Simulation summary

4H-SiC, doped with 10^20.7 cm⁻³ Al, grown at 2200 °C with anion share 1 and 10^−1 bar of hydrogen, annealed at 1200 °C by VASP (PBEsol with hybrid band edges) (remark: hydrogen from H2 or its compound with the anion, whichever gives it the lower chemical potential) -> log10 hole carrier concentration (cm-3) 18.47, log10 of the solid solubility limit in atoms/cm³ 20.36, dopant supersaturation 0.278 eV
GaSb containing 10^19.27 Zn atoms/cm³, grown at 400 °C and anion richness 1 (0 = anion-poor, 1 = anion-rich) by VASP (PBEsol with hybrid band edges) -> log10 hole carrier concentration (cm-3) 19.27, log10 of the compensating charge density in e/cm³ 14.27, log10 of the solid solubility limit in atoms/cm³ 20.21, dopant supersaturation -0.360 eV
10^20.04 cm⁻³ B-doped silicon grown at a temperature of 850 °C by VASP (PBEsol with hybrid band edges) -> log10 hole carrier concentration (cm-3) 20.04, log10 of the compensating charge density in e/cm³ 12.9, dopant supersaturation 0.372 eV
ZnTe containing 10^17.1 As atoms/cm³, grown at 700 °C and anion richness 0.5 (0 = anion-poor, 1 = anion-rich) by VASP (PBEsol with hybrid band edges) -> log10 hole carrier concentration (cm-3) 17.05, log10 of the compensating charge density in e/cm³ 12.54, dopant supersaturation -0.520 eV
400 °C-annealed ZnTe with a CdTe content of 10% and phosphorus doping of 10^19.12 cm⁻³ (growth conditions: 1000 °C, anion share 0.33, 10^0 bar hydrogen) by our DFT code (r²SCAN) -> log10 hole carrier concentration (cm-3) 19.12, acceptor energy level 0.0452 eV, log10 of the compensating charge density in e/cm³ 13.56, dopant supersaturation -0.625 eV
800 °C-grown WSe₂ + 10% WS₂ alloy (anion share 0, Nb dopant at 10^19.33 atoms/cm³) by VASP (PBEsol) -> log10 hole carrier concentration (cm-3) 19.00, log10 of the solid solubility limit in atoms/cm³ 20.79, dopant supersaturation -0.693 eV
MoSe₂ containing 10^19.3 Nb atoms/cm³, grown at 1100 °C and anion richness 1 (0 = anion-poor, 1 = anion-rich) by VASP (PBEsol) -> log10 hole carrier concentration (cm-3) 18.85, acceptor energy level 0.0840 eV, log10 of the solid solubility limit in atoms/cm³ 20.87, dopant supersaturation -0.809 eV
WS2, doped with 10^20.5 cm⁻³ Ta, grown at 600 °C with anion share 0.3 and 10^−3.5 bar of hydrogen, annealed at 425 °C by our DFT code (r²SCAN) (remark: hydrogen from H2 or its compound with the anion, whichever gives it the lower chemical potential) -> log10 hole carrier concentration (cm-3) 20.50, dopant supersaturation 0.0355 eV
SnSe, doped with 10^19.3 cm⁻³ Ag, grown at 650 °C with anion share 1 by our DFT code (r²SCAN) -> log10 hole carrier concentration (cm-3) 20.32, acceptor energy level 0.000865 eV, log10 of the compensating charge density in e/cm³ 15.65, dopant supersaturation -0.159 eV
GaAs, doped with 10^20.45 cm⁻³ Cd, grown at 1000 °C with anion share 0 by VASP (PBEsol with hybrid band edges) -> log10 hole carrier concentration (cm-3) 19.80, acceptor energy level 0.0272 eV, dopant supersaturation 0.684 eV
InSe:Cd,Te ([Cd] = 10^17.28 cm⁻³, [Te] = 10^20.5 cm⁻³) grown at 650 °C with anion share 0.71 by our DFT code (r²SCAN) -> log10 hole carrier concentration (cm-3) 17.17, log10 of the compensating charge density in e/cm³ 15.78, log10 of the solid solubility limit in atoms/cm³ 18.29, dopant supersaturation -0.170 eV
GaP, doped with 10^18.1 cm⁻³ Mg, grown at 1000 °C with anion share 0 and 10^−2 bar of hydrogen, annealed at 500 °C by our DFT code (r²SCAN) -> log10 hole carrier concentration (cm-3) 18.01, acceptor energy level 0.0392 eV, dopant supersaturation -0.315 eV
720 °C-grown GaAs + 30% GaP alloy (anion share 0.9, Be dopant at 10^16.6 atoms/cm³) by VASP (PBEsol) -> log10 hole carrier concentration (cm-3) 16.58, log10 of the compensating charge density in e/cm³ 15.09, log10 of the solid solubility limit in atoms/cm³ 20.27, dopant supersaturation -1.03 eV
GaAs containing 10^18.45 Be atoms/cm³, grown at 600 °C and anion richness 0.52 (0 = anion-poor, 1 = anion-rich) by VASP (PBEsol with hybrid band edges) -> log10 hole carrier concentration (cm-3) 18.45, log10 of the compensating charge density in e/cm³ 13.57, dopant supersaturation -0.402 eV
4H-SiC, doped with 10^17.6 cm⁻³ Al, grown at 1200 °C with anion share 1 by VASP (PBEsol) -> log10 hole carrier concentration (cm-3) 17.16, dopant supersaturation -0.940 eV
10^20.41 cm⁻³ Ga-doped germanium grown at a temperature of 700 °C by VASP (PBEsol with hybrid band edges) -> log10 hole carrier concentration (cm-3) 20.41, log10 of the solid solubility limit in atoms/cm³ 20.49
10^19.85 cm⁻³ Ga-doped silicon grown at a temperature of 900 °C by VASP (PBEsol with hybrid band edges) -> log10 hole carrier concentration (cm-3) 19.85, acceptor energy level 0.0431 eV, log10 of the solid solubility limit in atoms/cm³ 19.47, dopant supersaturation 0.179 eV
CuI containing 10^16.5 Na atoms/cm³, grown at 250 °C and anion richness 0.75 (0 = anion-poor, 1 = anion-rich) by VASP (PBEsol with hybrid band edges) -> log10 hole carrier concentration (cm-3) 18.82, log10 of the compensating charge density in e/cm³ 17.1, log10 of the solid solubility limit in atoms/cm³ 16.31, dopant supersaturation 0.0193 eV
MoS₂ containing 10^19 Nb atoms/cm³, grown at 475 °C and anion richness 0.1 (0 = anion-poor, 1 = anion-rich) by our DFT code (r²SCAN) -> log10 hole carrier concentration (cm-3) 18.46, acceptor energy level 0.0980 eV, dopant supersaturation -0.186 eV
SnS containing 10^19.85 Na atoms/cm³, grown at 450 °C and anion richness 0.5 (0 = anion-poor, 1 = anion-rich) by our DFT code (r²SCAN) -> log10 hole carrier concentration (cm-3) 19.88, log10 of the compensating charge density in e/cm³ 14.26, log10 of the solid solubility limit in atoms/cm³ 20.37, dopant supersaturation -0.199 eV
ZnTe containing 10^18.5 P atoms/cm³, grown at 1000 °C and anion richness 0.3 (0 = anion-poor, 1 = anion-rich) by our DFT code (r²SCAN) -> log10 hole carrier concentration (cm-3) 18.51, log10 of the compensating charge density in e/cm³ 12.79, log10 of the solid solubility limit in atoms/cm³ 20.36, dopant supersaturation -0.955 eV
zinc-doped GaAs with a dopant concentration of 10^16.6 cm⁻³, annealed at 450 °C after growth at 600 °C, an anion share of 0.5 and a hydrogen partial pressure of 10^−1 bar by VASP (PBEsol) -> log10 hole carrier concentration (cm-3) 16.71, acceptor energy level 0.0212 eV, dopant supersaturation -1.08 eV
AlAs containing 10^19 Mg atoms/cm³, grown at 400 °C and anion richness 0.3 (0 = anion-poor, 1 = anion-rich) by VASP (PBEsol with hybrid band edges) -> log10 hole carrier concentration (cm-3) 14.02, log10 of the solid solubility limit in atoms/cm³ 15.11, dopant supersaturation 0.376 eV
GaAs with 40% GaP, doped with 10^17.9 cm⁻³ C, grown at 1000 °C with anion share 0.3 by VASP (PBEsol with hybrid band edges) -> log10 hole carrier concentration (cm-3) 17.83, acceptor energy level 0.0280 eV, dopant supersaturation 0.767 eV
Cu2O, doped with 10^19.6 cm⁻³ Mg, grown at 600 °C with anion share 1 and 10^−0.5 bar of hydrogen, annealed at 550 °C by VASP (PBEsol) (remark: hydrogen from H2 or its compound with the anion, whichever gives it the lower chemical potential) -> log10 hole carrier concentration (cm-3) 20.26, acceptor energy level 0.145 eV
beryllium-doped BP with a dopant concentration of 10^18.1 cm⁻³, annealed at 700 °C after growth at 1100 °C, an anion share of 0.58 and a hydrogen partial pressure of 10^−1 bar by HSE06 (33% exact exchange in cubic BN) defect energies in mass action -> log10 hole carrier concentration (cm-3) 17.86, log10 of the solid solubility limit in atoms/cm³ 18.65, dopant supersaturation -0.280 eV
400 °C-grown SnS + 10% SnSe alloy (anion share 0.85, Tl dopant at 10^18.55 atoms/cm³) by our DFT code (r²SCAN) -> log10 hole carrier concentration (cm-3) 19.68, log10 of the compensating charge density in e/cm³ 12.76
diamond (C) synthesized at 1700 °C with boron doping at a level of 10^18.5 cm⁻³ by our DFT code (r²SCAN) -> log10 hole carrier concentration (cm-3) 17.26, log10 of the solid solubility limit in atoms/cm³ 20.28, dopant supersaturation -1.43 eV
GaAs, doped with 10^15.5 cm⁻³ Mg, grown at 550 °C with anion share 0.42 by VASP (PBEsol) -> log10 hole carrier concentration (cm-3) 16.42, dopant supersaturation -0.623 eV
Si with 5% Ge, doped with 10^16.1 cm⁻³ B, grown at 700 °C by VASP (PBEsol) -> log10 hole carrier concentration (cm-3) 16.42, dopant supersaturation -0.688 eV
WSe2, doped with 10^20.6 cm⁻³ Nb, grown at 1100 °C with anion share 0.6 by VASP (PBEsol with hybrid band edges) -> log10 hole carrier concentration (cm-3) 20.60, acceptor energy level 0.139 eV, log10 of the solid solubility limit in atoms/cm³ 20.86, dopant supersaturation -0.171 eV
Ge–35% Si alloy with gallium doping of 10^19.4 cm⁻³, grown at 850 °C under a hydrogen partial pressure of 10^−1.5 bar and post-annealed at 650 °C by our DFT code (r²SCAN) -> log10 hole carrier concentration (cm-3) 19.40, acceptor energy level 0.0194 eV, dopant supersaturation -0.629 eV